Computed values

r2SCAN+rVV10 gives the reaction O-H* + Si(nPr)(OMe)3 → O-Si(OMe)3* + C3H8 (first ligand exchange) on amorphous SiO2 with 4.1 OH groups per square nanometer (surface supercell of 1.45 nm²) (remark: not checked against measurements; one patch of a glass that a learned potential made) a binding energy before reaction (negative if bound) of -1.41 eV, a reaction energy with both reactants and products at infinite separation of -2.13 eV, an energy change from the separated reactants to the separated products, at the energetically preferred site found of -2.18 eV, a reaction energy to the adsorbed product state, referenced to the separated reactants, before desorption of -2.49 eV and a desorption energy of the gaseous product of 0.37 eV.
rev-vdW-DF2//r2SCAN+rVV10 predicts that the etch step (*Ge)(*Si)SiCl2 + HCl(g) → (*Si)SiCl3 + *GeH (HCl breaking the Si-Ge back bond; once the site has reacted with 1 Cl2; Ge in place of one of the site's Si neighbours) on Si(100)-(2×1) surface with every surface dimer terminated by one Cl per atom (cell area 1.18 nm²) (remark: not checked against measurements; includes the strain of a crowded layer) has an initial-state adsorption energy E_ads (negative values indicate binding) of -0.08 eV and a reaction energy relative to the separated reactants of -0.72 eV.